formula  symmetry  theory  remark  result
CaAl2SiO6  C2  hybrid DFT (HSE06)  -  calculated smallest direct band-gap energy Eg,dir 6.57 eV; calculated electronic band gap Eg with SOC included 6.53 eV
La₂YS₃  #164  DFT (r2SCAN)  metallic, and in good metals electrons carry most of the heat  bulk-to-shear modulus ratio 2.05; longitudinal wave velocity 5.22 km/s; transverse wave speed cT 2.84 km/s; average elastic wave velocity vm 3.17 km/s; Debye temperature θD 327 K; minimum phonon thermal conductivity 0.73 W m-1 K-1
NH4BC4N4  I41/a  r2SCAN+rVV10  -  DOS effective mass md* of the conduction band 20 m_0; effective density of states in the conduction band at 300 K 2.3e+21 per cm³; splitting between the lowest and second-lowest conduction bands 0.00 eV; mh* 9.8 m_0; hole DOS mass mdh 15 m_0; effective density of states in the valence band at 300 K 1.5e+21 per cm³
Nb3SBrCl6  P3m1  r2SCAN+rVV10  -  distance to the convex hull 0.0 meV atom⁻¹; atomization energy per atom 4.57 eV atom⁻¹; ρ_calc 4.04 g/cm3
ordered AlSb₀.₇₅As₀.₂₅  #215  r2SCAN+rVV10  -  band-gap shift per unit pressure 40.3 meV/GPa; calculated volumetric deformation potential of the energy gap -2.47 eV; bulk modulus −V(∂P/∂V) 61.3 GPa
CoPd₃  #221  r2SCAN + spin-orbit coupling  -  Co orbital magnetic moment (spin quantization axis along a) 0.089 μ_B; Pd orbital magnetic moment (spin quantization axis along a) 0.029 μ_B
MgSb6S8I4  P-1  r2SCAN+rVV10  -  mean Bader charge on magnesium atoms 1.70 e; mean Bader charge on antimony atoms 1.22 e; mean Bader charge on sulfur atoms -0.92 e; mean Bader charge on iodine atoms -0.43 e
Ba(IO₃)₂  #15  DFT (r2SCAN)  -  elastic stiffness C46 -4.2 GPa
MnTiSnO₆  #102  r2SCAN+U  -  largest spin magnetic moment in an atom-centered sphere 2.62 μ_B; total energy of the lowest non-AM ordering minus that of the lowest AM ordering -7.0 meV per magnetic atom
CsGaThS4  P21/m  r2SCAN+rVV10  -  energy separation between the two highest valence bands 0.38 eV
NaPdIO₆  #163  hybrid DFT (HSE06)  -  calculated smallest direct band-gap energy Eg,dir 3.45 eV; calculated electronic band gap Eg with SOC included 3.43 eV; calculated SOC-corrected minimum direct gap 3.43 eV
ordered Hf₀.₅Ti₀.₅Sb₀.₅P₀.₅  #164  DFT (r2SCAN)  -  product of resistivity and electron mean free path along the least favourable axis 51.2 ×10⁻¹⁶ Ω m²